DFT results

An oxygen–zinc divacancy (V_O–V_Zn) in OZn (charge +1, spin 1/2, about C1 symmetry, nucleus: O with 3 Zn at 1.99 to 2.00 Å, with the most spin) was studied in HSE06, where its principal component of A(¹⁷O) with the smallest absolute value equals 69.5 MHz, its ¹⁷O principal hyperfine coupling constant (middle by magnitude) equals 69.7 MHz, its principal component of A(¹⁷O) with the largest absolute value equals -303 MHz and its core correction A1c to the ¹⁷O Fermi-contact hyperfine coupling equals 107 MHz.